Simulation summary

a Si dangling bond (backed by three C) with added OH near the interface of SiO2 on the polar faces of 4H-SiC (model 3), 0.7 Å into the 4H-SiC from interface 1, the Si face, (0001), of 4H-SiC against SiO2 by HISS (remark: one site in one model; shallow levels aren't counted; a lower structure may be missing; its depth differs with its charge) -> stable charge state q for all Fermi levels in the 4H-SiC gap 0.00 e